[r²SCAN] ScGe₃O₆H₃ in R3m (remark: doubtful): mh* (harmonic average over directions) = 4.140 m₀
[r²SCAN] Cd₆S₂SeTe₃ in Cm, -2% biaxial strain in the (001) plane: mh* (harmonic average over directions) = 0.236 m₀, total energy per atom referenced to zero strain = 4.525 meV atom⁻¹, average in-plane stress (tensile positive) = -1.100 GPa
[HSE] Na₂InGaTe₄ in Amm2 (remark: doubtful): mh* (harmonic average over directions) = 1.121 m₀
[GGA-PBEsol] Be₂Hg₂ZnTe₅ in I4̄m2: mh* (harmonic average over directions) = 0.157 m₀, shear modulus (VRH average) = 22.16 GPa, Hill Young's modulus EH = 57.97 GPa, elastic constant C11 = 83.29 GPa, elastic constant C12 = 24.66 GPa
[mTASK] Ga₅Al₃Se₇S in P3m1: mh* (harmonic average over directions) = 3.086 m₀
[optB88-vdW] SnSeO₅ in C2/c, at 6 GPa: mh* (harmonic average over directions) = 2.942 m₀
[SCAN] InGa₂TeSe₂, isolated sheet, +2% uniaxial strain in its plane, at right angles to a shortest lattice vector: mh* (harmonic average over directions) = 0.250 m₀
[GGA-PBEsol] LiAlSiGeO₆ in P2, +1% biaxial strain in the (010) plane, other dimensions held: mh* (harmonic average over directions) = 2.502 m₀, total energy per atom referenced to zero strain = 2.170 meV atom⁻¹, average in-plane stress (tensile positive) = 2.525 GPa
[r2SCAN+D3(BJ)] SbS₂ in C2/m, +3% biaxial strain in the (001) plane, other dimensions held: mh* (harmonic average over directions) = 0.500 m₀, total energy per atom referenced to zero strain = 14.90 meV atom⁻¹, average in-plane stress (tensile positive) = 3.223 GPa
[r²SCAN] Pb3Be3S2Se4 in Cm, +1.5% uniaxial strain along [010], other dimensions held: mh* (harmonic average over directions) = 0.640 m₀, optical transition energy (median) = 4.841 eV, total energy per atom referenced to zero strain = 1.208 meV atom⁻¹, uniaxial stress (tension positive) = 1.073 GPa
[LDA] In₄AlP₃As₂ in Imm2: mh* (harmonic average over directions) = 0.315 m₀
[r²SCAN] Sc2TiSbO6 in R3: mh* (harmonic average over directions) = 4.682 m₀, largest on-site spin moment = 0.318 μ_B
[GGA-PBEsol] AgGaS2 in P3m1: mh* (harmonic average over directions) = 0.529 m₀
[WC] RuAuF₆ in R3̄m: mh* (harmonic average over directions) = 2.817 m₀, largest on-site spin moment = 1.911 μ_B
[GGA-PBEsol] MnZnGa₄O₈ in F4̄3m, -2% biaxial strain in the (111) plane (remark: doubtful): mh* (harmonic average over directions) = 3.552 m₀
[MGGAC] Na2Ta2Se3S in P3m1, -2% biaxial strain in the (0001) plane (remark: doubtful): mh* (harmonic average over directions) = 0.536 m₀
[BEEF-vdW] cotunnite-type cadmium fluoride, +2% biaxial strain in the (010) plane (remark: doubtful): mh* (harmonic average over directions) = 6.110 m₀
[MS2] zircon-type ytterbium arsenate, +3% uniaxial strain along [001] (remark: doubtful): mh* (harmonic average over directions) = 2.573 m₀
[LDA] RbKSc₂S₄ in P6̄m2: mh* (harmonic average over directions) = 0.534 m₀
[LDA] CH₄N₂Se in P4̄2₁m: mh* (harmonic average over directions) = 2.149 m₀
[rVV10] C3H3BrN2O3 in P21/m, -0.5% biaxial strain in the (100) plane (remark: doubtful): mh* (harmonic average over directions) = 2.882 m₀
[revTPSS] AgAs₂BiSe₆, isolated sheet: mh* (harmonic average over directions) = 0.306 m₀
[GGA-PBEsol] CdHgZn₆Te₈ in Cm, +3% uniaxial strain along [010], other dimensions held: mh* (harmonic average over directions) = 0.175 m₀, total energy per atom referenced to zero strain = 5.511 meV atom⁻¹, uniaxial stress (tension positive) = 2.071 GPa
[GGA-PBEsol] RaAg2SiSe4 in I222: mh* (harmonic average over directions) = 0.321 m₀